Calculated properties

Within HISS+SOC, the (010) face of monoclinic YSc<sub>5</sub>S<sub>6</sub> (yttrium scandium sulfide) in C2/m, No. 12 (5.5 Å thick) is found to have a computed band gap of 0.00 eV.

Within GAM, rhombohedral MgHfN<sub>2</sub> (magnesium hafnium nitride) in R-3m, No. 166 is found to have a computed band gap of 1.22 eV.

monoclinic Cs<sub>3</sub>GaAs<sub>2</sub> (cesium gallium arsenide) in C2/c, No. 15 was studied in HSE, where its computed band gap equals 1.76 eV.

Within HSE, the (100) face of orthorhombic ZrNbSb (zirconium niobium antimonide) in Pnma, No. 62 (7.3 Å thick) is found to have a computed band gap of 0.00 eV.

A 2D form of monoclinic ordered Sb<sub>2</sub>SSe<sub>0.5</sub>Te<sub>1.5</sub> in Cm, No. 8 (3-layer) was studied in HISS+SOC, where its computed band gap equals 0.00 eV.

Within HSE, the (001) face of monoclinic Ag<sub>2</sub>Cu<sub>3</sub>Al intermetallic in P2/m, No. 10 (13.1 Å thick) is found to have a computed band gap of 0.00 eV.

tetragonal Sc<sub>2</sub>FeAg intermetallic in P4/mmm, No. 123 was studied in HISS+SOC, where its computed band gap equals 0.00 eV.

A (001)-oriented slab of TaPt<sub>2</sub> intermetallic (thickness ≈ 8 Å, indexed as {11-20} in the underlying hexagonal cell, Al substituted for the outermost Ta) was studied in HSE, where its computed band gap equals 0.00 eV.